GaInAsSb (space group P3m1), +0.75% biaxial strain in the (11-20) plane
functional: DFT-r2SCAN
lattice constant a: 4.346 Å
lattice constant c: 21.42 Å
density: 5.455 g/cm³
mean distance to the nearest neighbour: 2.611 Å
shortest distance from As to its first shell of neighbours: 2.469 Å
longest distance from As to its first shell of neighbours: 2.663 Å